DFT results

r2SCAN predicts that Pd$_5$La (10$\bar{1}$1) (P6/mmm, No. 191) (terminated by half a layer of Pd, with Pd and LaPd$_2$ beneath) has a WF of 4.26 eV.
r2SCAN gives Sn$_3$Y$_{10}$Sb$_3$ (10$\bar{1}$1) (P$\bar{6}$2m, No. 189) (terminated by half a layer of Y, with Sn beneath) a WF of 3.19 eV.
r2SCAN predicts that the (010) surface of Pt2PdAl (Fmmm) (ending in half a plane of Pt over Pt) has a WF of 5.03 eV.
r2SCAN gives B2 RhMn (1 0 0) (Mn-terminated, with Rh beneath) a WF of 3.52 eV.
r2SCAN gives Ru$_5$Ta$_3$B$_2$ (1 1 0) (P4/mbm, No. 127) (B-terminated, with TaRu$_2$ beneath) a WF of 4.47 eV.
r2SCAN gives AlZn$_3$Au$_4$La$_2$ (1 0 0) (P$\bar{4}$m2, No. 115) (LaAu$_2$Zn$_2$-terminated, with LaAu$_2$ZnAl beneath) a WF of 3.90 eV.
r2SCAN gives the (100) surface of V3Cr2Ga (P4/mmm) (ending in half a plane of V over Cr2Ga) a WF of 3.56 eV.
r2SCAN predicts that InZr$_2$N (0001) (R$\bar{3}$m, No. 166) (Zr-terminated, with N beneath) has a WF of 4.46 eV.
r2SCAN predicts that Al$_8$Mo$_3$ (3 1 $\bar{2}$) (C2/m, No. 12) (Al8Mo3-terminated, with Al8Mo3 beneath) has a WF of 4.55 eV.
r2SCAN gives CeB$_2$C (0001) (R$\bar{3}$m, No. 166) (Ce-terminated, with B$_6$C$_3$ beneath) a WF of 1.44 eV.
r2SCAN predicts that Ir$_3$Y$_5$ (0 0 1) (P4/ncc, No. 130) (terminated by half a layer of Y, with 4 Y beneath) has a WF of 3.07 eV.
r2SCAN predicts that Sn$_2$PdMgSr (1 0 0) (P4/nmm, No. 129) (Sn2PdMgSr-terminated, with Sn2PdMgSr beneath) has a WF of 3.86 eV.
r2SCAN gives the (111) surface of Zr2TiAl (Fm-3m) (ending in Ti over Zr) a WF of 3.61 eV.
r2SCAN gives AlMn$_2$B$_2$ (2 0 1) (P4/mbm, No. 127) (B-terminated, with Mn beneath) a WF of 4.77 eV.
r2SCAN gives ZnNi$_3$Sc$_4$ (0 0 1) (P4/mmm, No. 123) (NiZn-terminated, with 2 Sc beneath) a WF of 4.16 eV.
r2SCAN gives Cu$_9$Mn$_3$La$_2$P$_7$ (11$\bar{2}$0) (P$\bar{6}$, No. 174) (P-terminated, with CuP beneath) a WF of 4.21 eV.
r2SCAN predicts that Sn$_2$AuLa$_2$ (0 1 0) (C2/m, No. 12) (Sn2AuLa2-terminated, with Sn2AuLa2 beneath) has a WF of 3.45 eV.
r2SCAN gives Sn$_3$Ti$_5$ (0001) (P6$_3$/mcm, No. 193) (terminated by 2 Ti, with Ti$_3$Sn$_3$ beneath) a WF of 2.90 eV.
r2SCAN gives Al$_5$Rh$_4$Ru (1 0 0) (P4/mmm, No. 123) (terminated by Al (out of 5 Al), with RuRh$_4$ beneath) a WF of 4.22 eV.
r2SCAN predicts that Ni$_7$Co (10$\bar{1}$0) (P$\bar{6}$m2, No. 187) (terminated by 2 Ni, with 2 Ni and 2 Ni beneath) has a WF of 4.77 eV.
r2SCAN gives RhMg$_4$La (0 0 1) (Pmma, No. 51) (La-terminated, with La beneath) a WF of 2.57 eV.
r2SCAN gives the (10-10) surface of LuCuSi (P63/mmc) (ending in half a plane of Lu over CuSi) a WF of 2.67 eV.
r2SCAN gives Cr$_2$LaSi$_2$C (1 0 0) (P4/mmm, No. 123) (CrSi$_2$-terminated, with LaCrC beneath) a WF of 5.17 eV.
r2SCAN predicts that the (100) surface of Y2Mn2Si2C (C2/m) (ending in Y over C) has a WF of 2.46 eV.